Co₂FeTm₂ in Immm, #71 was studied in DFT (r2SCAN), where its bulk modulus equals 102 GPa.